Calculated properties

crystal	space group	case	functional	remark	Fermi contact term for ⁶⁹Ga [MHz]	⁶⁹Ga anisotropic hyperfine parameter b (A∥ = a + 2b) [MHz]
wurtzite GaN	P6₃mc	osmium substitutional on gallium, charge 0, spin 1/2, about Cs symmetry, nucleus: Ga with 4 N at 1.92 to 1.95 Å, 3.36 Å from the atom with the most spin, mean of 2 alike	HSE06	the isotropic part lacks core polarization	113	4.99